DFT results

* In on Si's site near the interface of SiO2 on Si0.75Ge0.25(001) strained to Si, at a depth of 3.5 Å in the Si$_{0.75}$Ge$_{0.25}$ from interface 1: TASK (remark: one site in one model; shallow levels aren't counted) stable charge state across the Si$_{0.75}$Ge$_{0.25}$ band gap -1 e